Calculated properties

Calculations on Mo2W2Se7S (Cm) (-1.5% uniaxial strain along [001]) with r2SCAN+D3(BJ) yield an energy relative to the unstrained cell of 2.757 meV/atom and a uniaxial stress, positive in tension of -2.946 GPa.
Calculations on trigonal HfZrTi2S8 (hafnium zirconium titanium sulfide) (P3m1) (uniaxial strain ∥ [11-20]: -3%, transverse dimensions constant) with r2SCAN+D3(BJ) yield an energy relative to the unstrained cell of 9.341 meV/atom and a uniaxial stress, positive in tension of -4.938 GPa.
Calculations on PNO (Cc) (-1.5% biaxial strain in the (001) plane) with vdW-DF-C09 yield an energy relative to the unstrained cell of 0.964 meV/atom and a mean in-plane stress, positive in tension of -0.946 GPa.
With DFT-PBEsol, we obtain for SrRu2O6 (P-31m) (+0.8% biaxial strain in the (10-10) plane) an energy relative to the unstrained cell of 0.654 meV/atom and a mean in-plane stress, positive in tension of 0.959 GPa.
With DFT-r2SCAN, we obtain for rhombohedral KNbO3 (under uniaxial strain of +1.5% in the [1-100] direction) an energy relative to the unstrained cell of 1.036 meV/atom and a uniaxial stress, positive in tension of 1.672 GPa.
With r2SCAN+SOC, we obtain for orthorhombic CuInSSe (I2_12_12_1) (under uniaxial strain of -2.25% in the [001] direction) an energy relative to the unstrained cell of 1.523 meV/atom and a uniaxial stress, positive in tension of -0.922 GPa.
With DFT-r2SCAN, we obtain for alpha-SrSiO3 (C2/c) (ε_biax = -0.8% in the (100) plane) an energy relative to the unstrained cell of 0.976 meV/atom and a mean in-plane stress, positive in tension of -1.326 GPa.
Calculations on lithium niobate-type ZnGeO3 (under uniaxial strain of +2% in the [11-20] direction) with rigid-ion Morse (force field) yield an energy relative to the unstrained cell of 3.853 meV/atom and a uniaxial stress, positive in tension of 6.452 GPa.
With MACE-MPA-0 (machine-learned potential), we obtain for trigonal BaPbBO3Br (P3) (ε_biax = -2.4% in the (0001) plane) an energy relative to the unstrained cell of 7.168 meV/atom and a mean in-plane stress, positive in tension of -1.957 GPa.
With PBEsol+D3(BJ), we obtain for CuAu-ordered GaAlN2 (P-4m2) (+2.25% shear strain between [100] and [001]) an energy relative to the unstrained cell of 2.780 meV/atom and a shear stress of 3.657 GPa.
With MACE-MPA-0+D3(BJ) (machine-learned potential), we obtain for monoclinic ZrSe2Br2 (C2/m) (under biaxial strain of -3.6% in the (001) plane, other dimensions fixed) an energy relative to the unstrained cell of 20.92 meV/atom and a mean in-plane stress, positive in tension of -3.649 GPa.
With Hartree-Fock, we obtain for chalcopyrite ZnGeAs2 (I-42d) (+3.6% biaxial strain in the (001) plane, other dimensions held) an energy relative to the unstrained cell of 30.61 meV/atom and a mean in-plane stress, positive in tension of 5.302 GPa.
Calculations on cubic HfPtSi (hafnium platinum silicide) (F-43m) (under uniaxial strain of -2% in the [001] direction) with SCAN yield an energy relative to the unstrained cell of 4.041 meV/atom and a uniaxial stress, positive in tension of -3.579 GPa.
With MACE-MPA-0+D3(BJ) (machine-learned potential), we obtain for Mg2BrI3 (Pm) (+1.5% uniaxial strain along [010]) an energy relative to the unstrained cell of 1.012 meV/atom and a uniaxial stress, positive in tension of 0.652 GPa.
With DFT-PBEsol, we obtain for LT-TiPtGe (under uniaxial strain of -1% in the [111] direction) an energy relative to the unstrained cell of 1.311 meV/atom and a uniaxial stress, positive in tension of -2.235 GPa.
Calculations on orthorhombic Ge2N2O (Cmc2_1) (ε_biax = -0.8% in the (001) plane) with DFT-r2SCAN yield an energy relative to the unstrained cell of 1.129 meV/atom and a mean in-plane stress, positive in tension of -1.643 GPa.